First-principles data

| compound | symmetry | system | functional | remark | work function [eV] | observed |
|---|---|---|---|---|---|---|
| Cu | Fm-3m, No. 225 | (243) slab, unreconstructed, vicinal to (111) | r²SCAN+rVV10 on rescaled PBEsol geometries | not checked against measurements | 4.58 | Cu (Fm-3m): work function 4.48 eV (approximate, photoelectric threshold) |